| Crystal | Space group | Method | Remark | E_form [eV atom⁻¹] |
|---|---|---|---|---|
| ordered Ga0.8Al0.2P | I-4 | PET-OMAD-S (machine-learned potential) | - | -0.43 |
| SrPdF6 | Fm-3m | DFT-PBEsol | - | -2.32 |
| Ag1 Al3 Ni2 | Cmmm | DFT-HSE06 | - | -0.44 |
| Au1 Cu1 Rh1 Y1 | Pmmm | DFT-HSE06 | - | -0.64 |
| Be1 Hg4 S1 Se4 | R3m | r2SCAN+SOC | - | -0.33 |
| HfIn2 | P4/mmm | vdW-DF-C09 | - | -0.10 |
| Ba2Cu | Amm2 | LAK | doubtful: it includes the strain energy of another functional's geometry | 0.07 |
| O6 Pb1 Sb2 Sn1 | R3 | DFT-HSE06 | - | -1.23 |